First-principles data

chlorinated (1̄11) facet of m-HfO₂ carrying 9.2 Cl per square nanometre, top Hf atom (originally bonded to 4 O and 3 Cl) carrying 2 NMe3, in-plane supercell area: 1.31 nm2 | r²SCAN+rVV10 (remark: a state may be metastable; includes the strain of a crowded layer) | Hf Bader charge 2.51 e | total ligand charge from Bader analysis 0.20 e | displacement of the Hf atom away from the surface 4.68 Å | bond length from the Hf atom to its nearest bonded surface atom 2.50 Å | number of surface atoms still bonded to the Hf atom 1